According to transition-state theory on r2SCAN+rVV10, tetrakis(dimethylamido)hafnium adsorbed on a full inhibitor layer of benzotriazole (bound by benzotriazole + OH* → C6H4N3* + H2O; 2.1 per nm²), less one molecule per cell, on OH-terminated amorphous SiO2 (4.1 OH nm⁻²) (1.45 nm² cell) (remark: not checked against measurements; one patch of a glass that a learned potential made; the reference layer relaxed to a lower form; the slab has a lower form; with estimated vibrations) has an Arrhenius activation energy Ea,des for desorption of the intact molecule, T = 250 °C of 0.89 eV, a base-10 logarithm of the Arrhenius A factor for non-dissociative desorption in s⁻¹ at 250 °C of 20.8, a log10 of the molecular desorption rate constant in s⁻¹ at 150 °C of 10.1 and a log10 of the molecular desorption rate constant in s⁻¹ at 250 °C of 12.2. At the transition-state theory on optB88-vdW//r2SCAN+rVV10 level, acetic acid adsorbed on β-Si3N4(0001) with 6.0 OH and 6.0 NH per nm² (1.50 nm² cell) (remark: not checked against measurements; the slab has a lower form) shows an Arrhenius activation energy Ea,des for desorption of the intact molecule, T = 250 °C of 0.73 eV, a log10 of the molecular desorption rate constant in s⁻¹ at 150 °C of 8.0, a log10 of the molecular desorption rate constant in s⁻¹ at 250 °C of 9.6, a log10 of the molecular desorption rate constant in s⁻¹ at 350 °C of 10.8 and a log10 of the molecular desorption rate constant in s⁻¹ at 450 °C of 11.5. According to transition-state theory on r2SCAN+rVV10, bis(cyclopentadienyl)dimethylhafnium adsorbed on a full inhibitor layer of butylphosphonic acid (bound by BuPO3H2 → PC4H10O3* + ½ H2; 5.4 per nm²) on bare tungsten(110) (1.48 nm² cell) (remark: not checked against measurements; with estimated vibrations) has an Arrhenius activation energy Ea,des for desorption of the intact molecule, T = 250 °C of 0.50 eV, a base-10 logarithm of the Arrhenius A factor for non-dissociative desorption in s⁻¹ at 250 °C of 17.8, a log10 of the molecular desorption rate constant in s⁻¹ at 150 °C of 11.9 and a log10 of the molecular desorption rate constant in s⁻¹ at 250 °C of 13.0. At the transition-state theory on r2SCAN+rVV10 level, (cyclopentadienyl)tris(dimethylamido)hafnium adsorbed on a full inhibitor layer of diethyl sulfide (bound by Et2S → C2H5S* + C2H5*; 2.5 per nm²) on bare ruthenium(0001) (1.57 nm² cell) (remark: not checked against measurements; with estimated vibrations) shows an Arrhenius activation energy Ea,des for desorption of the intact molecule, T = 250 °C of 0.78 eV, a base-10 logarithm of the Arrhenius A factor for non-dissociative desorption in s⁻¹ at 250 °C of 19.1, a log10 of the molecular desorption rate constant in s⁻¹ at 150 °C of 9.7, a log10 of the molecular desorption rate constant in s⁻¹ at 250 °C of 11.5 and a log10 of the molecular desorption rate constant in s⁻¹ at 350 °C of 12.7.